Crystal  Symmetry  System  Theory  Remark  Result
InHgBi2As2  Pm  in the CdHgBi2As2 lattice  DFT-PBEsol  -  mean distance to the nearest neighbour 2.847 Å; mean distance from the In site to its 6 nearest neighbours 3.012 Å
Li2MgZnH6  R3  under 12 GPa pressure  DFT-PBEsol  without LO-TO splitting  highest zone-center phonon frequency 1601 cm⁻¹
Ca2Ga2O5  Fmmm  -  DFT-HSE06  -  formation energy -2.5 eV per atom
Li3SiF7  Cm  -  DFT-PBEsol  -  mean electron effective mass 0.71 electron masses